DFT results

cobalt sulfarsenide(110) surface (space group No. 31), no spin
functional: r2SCAN+rVV10
surface energy per unit area: 1.19 J/m²

ScHf2S6 (space group R-3m), (0001) surface
functional: r²SCAN
surface energy per unit area: 0.04 J/m²

SrIr2Si2(001) surface (space group No. 139)
functional: r²SCAN
surface energy per unit area: 1.14 J/m²

ThPtInGe2(110) surface (space group No. 107)
functional: r2SCAN+rVV10
surface energy per unit area: 0.83 J/m²